reaction CH3C(CH2)C(CH2)(CH3)O* → dmbd* + O* on Ru(0001), dmbd: 2,3-dimethylbutadiene / RPBE//rev-vdW-DF2 / activation barrier from the adsorbed reactant: 0.49 eV
uncovered Pt(111) substrate, one impact of a neutral 4 eV Xe atom, 45° off normal, 0 K slab, initial line of flight 1.63 and 1.95 Å from two Pt atoms of the top layer, depth z positive into the slab from the outermost host atom / r²SCAN molecular dynamics (remark: one trajectory, not a mean) / gain in potential energy (at 159.9 fs): 1.65 eV / gain in potential energy (at 171.9 fs): 1.62 eV / gain in potential energy (at 243.9 fs): 1.07 eV / gain in potential energy (at 315.9 fs): 0.90 eV / gain in potential energy (at 387.9 fs): 0.44 eV / gain in potential energy (at 459.9 fs): 0.66 eV
amorphous oxide with a metal composition of In:Ga:Zn = 2:1:1, In atom (bonded to 6 O; 3.86 Å from the defect) at an O vacancy (charge 0; the missing O was bonded to 1 In and 2 Ga; nearest metals In at 1.5 Å, Ga at 1.7 Å, Ga at 2.8 Å, Zn at 3.2 Å and Zn at 3.3 Å) / r2SCAN (remark: such values missed their lab check, which had only other elements; a learned potential made the glass) / quadrupole coupling C_Q of ¹¹⁵In: 159 MHz / field-gradient asymmetry η: 0.61
the gas-phase reaction Ru(CH2CHCH2)2(cod) → Ru(cod) + CH2CHCH2CH2CHCH2, cod: 1,5-cyclooctadiene / RPBE//PBE0-D3(BJ) (remark: not checked against measurements) / reaction enthalpy at 298 K: 168.5 kJ/mol
amorphous InGaZnO4 of low density (5.53 g/cm³), Ga atom (bonded to 4 O at 1.84 to 1.88 Å), defect-free, quenched sample 5 / LAK on r²SCAN geometries (remark: such values missed their lab check; a learned potential made the glass) / quadrupole coupling C_Q of ⁷¹Ga: 12.6 MHz
gaseous SnMe2(NMe2), name: (dimethylamido)dimethyltin / binary-encounter-Bethe (BEB) theory on Hartree-Fock orbitals with an ωB97M-V threshold (remark: not checked against measurements) / electron-impact ionization rate coefficient (Maxwellian electrons, kT = 2 eV): 9.7e-16 m³/s / electron-impact ionization rate coefficient (Maxwellian electrons, kT = 3 eV): 5.4e-15 m³/s / electron-impact ionization rate coefficient (Maxwellian electrons, kT = 5 eV): 2.9e-14 m³/s / electron-impact ionization rate coefficient (Maxwellian electrons, kT = 10 eV): 1.3e-13 m³/s
monoclinic ZrO2 (space group P21/c), N on O's site next to a vacancy of O, charge 0, spin 1/2, on the O site with 4 Zr at a mean 2.21 Å and the O site with 3 Zr at a mean 2.09 Å, about C1 symmetry, nucleus: O with 4 Zr at 2.17 to 2.29 Å, 6.12 Å from the atom with the most spin / PBEsol on HSE06 geometries / isotropic ¹⁷O hyperfine coupling a: -10.3 MHz / axial ¹⁷O hyperfine coupling b (A∥ = a + 2b): -1.10 MHz / quadrupole coupling eQVzz/h of ¹⁷O: -0.86 MHz / net spin on the atom (in its Voronoi cell): 0.009 electrons
tetragonal (P42/nmc) Hf0.5Zr0.5O2 with Ba on 3.12% of the cation sites and compensating vacancies on 1.56% of the O sites, clamped to the polar phase's (001) plane at 0% biaxial strain, in its own lowest orientation, one quasi-random Zr16Hf15BaO63 cell / LDA (remark: not checked against measurements; the tetragonal cell is distorted, and is tetragonal only on average) / calculated band gap (counting any defect levels): 3.88 eV
isolated slab with 16 metal-atom layers built from bulk ferroelectric Pca21 HfO2 in the (101) orientation, c as the polar axis, unpassivated, surface polarity assigned as cleaved / r²SCAN+rVV10 (remark: not checked against measurements; the film left that phase as it relaxed, and what it became depends on the search; the phase may yet survive in DFT; a lower form may have been missed) / effective coordination number in cation layer 7 (counted from the polarization's positive face): 6.6 / effective coordination number in cation layer 8 (counted from the polarization's positive face): 6.5 / effective coordination number in cation layer 9 (counted from the polarization's positive face): 6.7 / effective coordination number in cation layer 10 (counted from the polarization's positive face): 6.8 / effective coordination number in cation layer 11 (counted from the polarization's positive face): 6.8 / effective coordination number in cation layer 12 (counted from the polarization's positive face): 6.8
uncovered W(100) substrate, one impact of a neutral 8 eV He atom, incident at 90° to the surface plane, undeflected path 1.86 Å from one W and 1.91 Å from a second, both in the topmost layer, target temperature 0 K, depth increasing inward from the highest host atom / r²SCAN molecular dynamics (remark: one trajectory, not a mean) / kinetic energy of the slab (at 103.2 fs): 0.36 eV
(101) surface of α-cristobalite SiO2 with a single-silanol density of 4.9 nm⁻², etch step (*O)3SiCl + H2O(g) → (*O)3Si(OH) + HCl(g) (H2O replacing Cl), simulation cell of 1.63 nm² / r²SCAN+rVV10 / highest occupied level of the slab (after the step, with any gaseous product gone, relative to vacuum): -8.33 eV / lowest unoccupied level of the slab (after the step, with any gaseous product gone, relative to vacuum): -1.61 eV / change in the cell's outward dipole (after the step, with any gaseous product gone, from the surface before the step): 0.02 e Å
Si dangling bond back-bonded to three O atoms near the interface of SiO2 on the polar (0001) and (000-1) faces of 4H-SiC, 4.6 Å into the amorphous SiO2 from interface 1, the Si face, (0001), of 4H-SiC against SiO2, total charge 0, reaction: Si-H + HF → Si-F + H2 / r2SCAN (remark: one path at one site in one model; not checked against measurements) / energy of the initial state relative to the neutral passivated site alone and HF in the gas: -0.31 eV / energy of the transition state relative to the neutral passivated site alone and HF in the gas: 1.27 eV / energy of the final state relative to the neutral passivated site alone and HF in the gas: -1.41 eV / reaction energy from separated reactants to separated products: -1.45 eV
reaction CH4* → CH3* + H* on Si-terminated ZrSi2(021) (axes c < a < b) / RPBE//rev-vdW-DF2 (remark: not checked against measurements) / reaction energy (each species adsorbed separately): -0.40 eV
gas-phase reaction Zr(NHMe)(OMe)3 → ZrH(OMe)3 + HN=CH2 / transition-state theory on ωB97M-V//PBE0-D3(BJ) (remark: not checked against measurements; the saddle lies below the separated products) / log10 of the high-pressure rate constant in s⁻¹ (200 °C): -6.7 / log10 of the high-pressure rate constant in s⁻¹ (300 °C): -3.3 / log10 of the high-pressure rate constant in s⁻¹ (400 °C): -0.9
zincblende BP, Ge(B), q = +1, no scattering by free electrons or holes / PBEsol (partly with r²SCAN force constants) + T-matrix and Boltzmann transport (remark: the same calculation in r2SCAN missed its lab check on dopants that give free carriers; from a small supercell, whose images affect the defect strongly) / lattice thermal conductivity at 300 K (1e17 defects/cm³): 491 W/(m K) / lattice thermal conductivity at 300 K (1e18 defects/cm³): 458 W/(m K) / lattice thermal conductivity at 300 K (1e19 defects/cm³): 342 W/(m K) / lattice thermal conductivity at 300 K (1e20 defects/cm³): 172 W/(m K) / lattice thermal conductivity at 300 K (1e21 defects/cm³): 59.4 W/(m K)
Ir, Ge(Ir) / r2SCAN (remark: the same calculation in PBEsol missed its lab check) / relaxation volume: 0.2 Å³ / slope of the formation energy with tensile biaxial strain in the (111) plane: -8 meV/% / slope of the formation energy with tensile strain under uniaxial stress along [100]: -2 meV/%
gaseous BH3(thf)⁺, doublet, cation of: trihydrido(tetrahydrofuran)boron / ωB97X-D3(BJ) / zero-point energy: 4.030 eV
one Cu atom on a free-standing octahedral (1T) TiS2 monolayer missing one S atom from the upper face and a nearest S atom from the lower face, most stable binding configuration / r²SCAN+rVV10 / distance from the sheet's mid-plane: 1.56 Å / Bader charge of Cu: 0.44 e / shortest Cu-S distance: 2.13 Å / shortest Cu-Ti distance: 2.63 Å
gas-phase reaction PH2(NEtMe) → PH2 + NEtMe / r²SCAN-D4//PBE0-D3(BJ) (remark: not checked against measurements) / bond dissociation enthalpy at 298 K: 244.0 kJ/mol
amorphous Si3N4 with 4.3 NH2 and 4.3 NH per 100 Å² of surface, MoO2Cl2 adsorbed on a full inhibitor layer of trichloro(propyl)silane (bound by Si(nPr)Cl3 + H* → SiC3H7Cl2* + HCl; 2.6 per nm²), less one molecule per cell,, supercell area 1.16 nm², p_gas = 10 Pa / transition-state theory on r²SCAN+rVV10 (remark: not checked against measurements; one patch of a glass that a learned potential made; the slab has a lower form; with estimated vibrations) / log10 of the equilibrium fractional coverage by the intact molecule, ignoring reactions (400 °C): -8.7
complex of Mo-site vanadium and a neighboring hydrogen adatom in freestanding single-layer 2H-MoS2 / HSE06 (remark: such sites, shapes and spins missed their lab check) / net spin moment (charge +1): 1 μB / distance from the V atom to its nearest neighbour, S (charge +1): 2.30 Å / Bader charge of the V atom (charge +1): 1.45 e / distance from the H atom to its nearest neighbour, S (charge +1): 1.35 Å / height of the H atom above the sheet's outer atomic plane (charge +1): 1.21 Å / Bader charge of the H atom (charge +1): 0.09 e
cubic BeTe (beryllium telluride) (space group F-43m), γ-line for a rigid shift of 1/2[1-10] on the (111) plane, shuffle-set slip / PBEsol on r²SCAN geometries (remark: not checked against measurements) / unstable stacking fault energy (also relaxed sideways): 1004 mJ/m²
gaseous nitrous oxide (N2O), O atom (bonded to N), molecule in vacuo / r²SCAN ΔSCF on r²SCAN+rVV10 geometries / core-level O 1s binding energy (from the vacuum level, calibrated to one measured line): 541.80 eV / core-level O 1s binding-energy shift (relative to O bonded to 2 H in gaseous H2O): 1.90 eV / initial-state part of the O 1s shift (relative to O bonded to 2 H in gaseous H2O): 2.75 eV / final-state (screening) part of the O 1s shift (relative to O bonded to 2 H in gaseous H2O): -0.85 eV
rhombohedral BaTiO3 (space group R3m), Ge on Ba's site / r²SCAN with HSE06 band edges / zero phonon line (electron capture at charge +2): 2.08 eV / relaxation energy (electron capture at charge +2): 1.84 eV / mean phonon energy (electron capture at charge +2): 22 meV / lower bound on the Huang Rhys factor (electron capture at charge +2): 85.3 / classical barrier to nonradiative capture (electron capture at charge +2): 0.01 eV